Simulation summary

| formula | space group | case | functional | remark | result |
|---|---|---|---|---|---|
| Ti | P6_3/mmc | Al_Ti at the unstable stacking fault along the 1/3[-12-10] slip path on (10-10) | r2SCAN | this method probably overstates the magnetism | nearest-neighbor distance of Al on the site nearest the fault plane 2.766 angstrom; Al nearest-neighbour distance far from the fault plane 2.837 angstrom |
| SiC | F-43m | interstitial Al at the C core of the Lomer edge dislocation, Burgers vector 1/2⟨110⟩, line along ⟨110⟩, glide plane (001), core structure: 5/7 ring, one defect per 12.3 Å of line | r2SCAN | the crystal between the cell's cores is strongly sheared | nearest-neighbor distance of Al in bulk, q = +3 1.89 angstrom; Löwdin partial charge of Al in the bulk for the +3 charge state 0.89 e |